Computed values

When Sc2SnP in Cmcm is calculated with r2SCAN, the average partial charge on scandium by Bader partitioning is 1.58 e, the average partial charge on tin by Bader partitioning is -1.31 e and the average partial charge on phosphorus by Bader partitioning is -1.85 e.